At the rigid-ion Morse (force field) level, Mg₅Zn₂O₇ (space group I4/mmm) shows a bulk modulus B0 of 174 GPa.